{"compound": "Pb1 S1 Se1 Sn1", "space_group": "Amm2, No. 38", "system": "6 GPa", "method": "r2SCAN", "longest Pb–neighbour distance in the first coordination sphere [Å]": 2.930, "volume change [%]": -11.82}
{"compound": "Pb4 S1 Se2 Te1", "space_group": "Pmm2, No. 25", "system": "3 GPa", "method": "PBEsol", "longest Pb–neighbour distance in the first coordination sphere [Å]": 3.166, "volume change [%]": -5.503}
{"compound": "Ba1 O6 Pb1 Ti2", "space_group": "Pmm2, No. 25", "method": "PBEsol", "longest Pb–neighbour distance in the first coordination sphere [Å]": 2.805}
{"compound": "Au2 P2 Pb1", "space_group": "Cmcm, No. 63", "system": "ε_biax = -0.75% in the (001) plane", "method": "PBEsol", "longest Pb–neighbour distance in the first coordination sphere [Å]": 3.248, "εzz (z normal to the (001) plane) [%]": 0.457}
{"compound": "Sn2PbSi5", "space_group": "Pm", "system": "+2.4% biaxial strain in the (001) plane", "method": "PBE", "longest Pb–neighbour distance in the first coordination sphere [Å]": 2.915, "εzz (z normal to the (001) plane) [%]": -1.072}
{"compound": "Ge3 Pb1 Si2", "space_group": "C222, No. 21", "system": "ε_biax = +1.5% in the (010) plane", "method": "PBE", "longest Pb–neighbour distance in the first coordination sphere [Å]": 2.712, "εzz (z normal to the (010) plane) [%]": -1.194}
{"compound": "Pb7SnS4Se4", "space_group": "Cmmm", "method": "PBEsol", "longest Pb–neighbour distance in the first coordination sphere [Å]": 3.017}
{"compound": "Mg2Pb3S4Se", "space_group": "Imm2", "system": "+2% biaxial strain in the (001) plane", "method": "PBEsol", "longest Pb–neighbour distance in the first coordination sphere [Å]": 3.147, "εzz (z normal to the (001) plane) [%]": -1.330}
{"compound": "Be1 F4 Pb1", "space_group": "Pnma, No. 62", "system": "2 GPa", "method": "rev-vdW-DF2", "longest Pb–neighbour distance in the first coordination sphere [Å]": 2.478, "volume change [%]": -8.625}
{"compound": "O9 Pb3 Ti2 Zr1", "space_group": "Pm, No. 6", "system": "ε_biax = +1.5% in the (001) plane", "method": "PBEsol", "remark": "doubtful", "longest Pb–neighbour distance in the first coordination sphere [Å]": 2.874}
{"compound": "O6 Pb2 Ti1 Zr1", "space_group": "Pmm2, No. 25", "system": "ε_biax = +0.5% in the (010) plane", "method": "PBEsol", "longest Pb–neighbour distance in the first coordination sphere [Å]": 2.905, "εzz (z normal to the (010) plane) [%]": -0.349}
{"compound": "Pb8 Pd1 Zn1", "space_group": "C222, No. 21", "system": "ε_biax = +1.6% in the (010) plane", "method": "PBEsol", "longest Pb–neighbour distance in the first coordination sphere [Å]": 3.027, "εzz (z normal to the (010) plane) [%]": -2.009}
{"compound": "Ca1 O9 Pb2 Zr3", "space_group": "Amm2, No. 38", "system": "+2% uniaxial strain parallel to [010]", "method": "PBEsol", "longest Pb–neighbour distance in the first coordination sphere [Å]": 2.324, "mean transverse strain ε_trans [%]": -0.647}
{"compound": "Sr2PbO4", "space_group": "Pbam", "system": "+1.5% uniaxial strain along [100]", "method": "PBEsol", "longest Pb–neighbour distance in the first coordination sphere [Å]": 2.303, "mean transverse strain ε_trans [%]": -0.428}
{"compound": "C1 Pb2 Si1", "space_group": "Pmm2, No. 25", "system": "-1.2% uniaxial strain parallel to [001]", "method": "rev-vdW-DF2", "longest Pb–neighbour distance in the first coordination sphere [Å]": 3.176, "mean transverse strain ε_trans [%]": 0.359}
{"compound": "Cd3 Pb3 S2 Se4", "space_group": "P4mm, No. 99", "system": "ε_biax = -1.6% in the (110) plane", "method": "r2SCAN", "remark": "doubtful: the result may have an error that comes from the set-up or the analysis", "longest Pb–neighbour distance in the first coordination sphere [Å]": 3.146}